Calculated properties

r2SCAN+rVV10 gives an O atom (bonded to C, and to Ti of the surface) of intact adsorbed acetic acid on fluorinated anatase TiO2(101), with 5.2 terminal F and 5.2 bridging F per nm² (coverage 0.86 per nm²) a bonded O–C distance of 1.24 Å, a d(O–Ti_surf) of 2.14 Å and a perpendicular height above the outermost heavy atom of the adsorbate-free substrate of -0.1 Å.